Crystal  System  Theory  Remark  Result
4H-SiC (P63mc) with a substitutional Be concentration of 1.3×10²¹/cm³ (2.78% of C lattice sites)  neutral dopant in a periodic supercell, quasi-cubic site with 4 Si neighbors, undoped r2SCAN lattice parameters, 3m site symmetry, without SOC  r2SCAN meta-GGA  not checked against measurements; another form is close in energy, and other methods may prefer it  shift of the conduction band edge on doping (aligned at the host's cores) 0.133 eV; spectral weight kept by the conduction band edge 94 %; share of the conduction band edge on Be 0.9 %; spin splitting of the conduction band edge (minority minus majority) 0.051 eV
2H-WSe2 (P63/mmc) with Mn on 4.17% of the W sites (6.7×10²⁰ cm⁻³)  bulk layered crystal, periodic array of neutral dopants, at the undoped r2SCAN+rVV10 lattice, site symmetry mm2, no spin-orbit coupling  TASK on r2SCAN+rVV10 geometries  not checked against measurements; another form is close in energy, and other methods may prefer it  shift of the conduction band edge on doping (aligned at the host's cores) 0.043 eV; spectral weight kept by the conduction band edge 83 %; share of the conduction band edge on Mn 0.7 %; spin splitting of the conduction band edge (minority minus majority) -0.063 eV